Calculated properties

Crystal, Symmetry, Method, Result
rhombohedral NaLi4NBr2, R-3m, DFT-r2SCAN, m_e* 0.35 m₀
tetragonal Ta2H, I41/amd, DFT-r2SCAN, density of states within about 0.4 eV of the Fermi energy 0.496 states/eV per atom
trigonal Al3BN3Sb, P3m1, AM05, volume per atom 12.6 Å3/atom
monoclinic MgCu2SiS3Se, Cm, DFT-PBEsol, directional harmonic mean hole mass ⟨1/m_h*⟩⁻¹ 0.581 m₀; Voigt–Reuss–Hill shear modulus 28.44 GPa; isotropic Young's modulus in the Voigt–Reuss–Hill (VRH) scheme 76.24 GPa; ν (Hill average) 0.341; v_L (polycrystal) 5.511 km/s